Computed values

We ran DFT-r2SCAN on a neutral interstitial O atom in InSeS in No. 14 (24-atom supercell, elemental reference states) and found that its defect formation energy is -0.66 eV.
We ran PET-OMat-S (machine-learned potential) on Zr2NbSb in No. 123 and found that its shear modulus (VRH average) is 47.49 GPa, its polycrystalline Young's modulus (Hill) is 125.2 GPa, its C11 is 175.5 GPa, its C12 is 97.47 GPa, its C13 is 74.03 GPa and its C33 is 192.6 GPa.
When Pb substituting for Sn in Ba3TiSn2O9 in P-3m1 (1 in 4) is calculated with DFT (LDA) (remark: doubtful: it includes the strain energy of another functional's geometry), the substitution energy is 2.94 eV.
We ran DFT-HSE06 on a neutral vacant Se site (next to 4 Zn) in MgZn2Se3 in No. 119 (30-atom host supercell) and found that its calculated largest gap near E_F is 2.602 eV and its calculated highest occupied to lowest unoccupied eigenvalue gap is 2.602 eV.
When CaRu6P4 in No. 187 is calculated with DFT-r2SCAN, the density of states within about 0.4 eV of the Fermi energy is 0.527 states/eV per atom.
When substitutional Al on the Co site (next to 4 Mn and 8 Ni) in MnFeCo2Ni4 in No. 123 (substitution level 1/8) is calculated with DFT-PBEsol, the density of states within about 0.4 eV of the Fermi energy is 1.012 states/eV per atom, the spin polarization near the Fermi level is -7.10 %, the net spin magnetic moment per cell is 41.58 μB and the maximum site-projected spin moment is 2.897 μB.
We ran DFT-HSE06 on CoPt5 in No. 65 and found that its net magnetic moment μ is 0.69 Bohr magnetons per atom.
When the (10-10) surface of BaTlSb in P63mc (8.4 Å film) is calculated with DFT-HSE06, the IP is 3.28 eV.
We ran DFT-PBEsol on a neutral Cs vacancy in CsBeBr3 in R3m (35-atom cell) and found that its avg. 1NN radial relaxation around the defect (+ outward, − inward) is 0.069 Å and its maximum change in position of a host atom is 0.189 Å.
When a neutral vacant In site (site 1 of 2) in ScInGaN3 in No. 5 (36-atom host supercell) is calculated with r2SCAN+D3(BJ)-ATM, the net spin magnetic moment per cell is 2.913 μB and the maximum site-projected spin moment is 0.421 μB.
When substitutional Ga on the Mo site in MoN in No. 156 (substitution level 1/18) is calculated with r2SCAN+SOC, the density of states within about 0.4 eV of the Fermi energy is 0.525 states/eV per atom.
We ran DFT-PBEsol on Cu substituting for Pt in Ca2PtAu in Amm2 (1 in 6) and found that its substitution energy is 1.23 eV.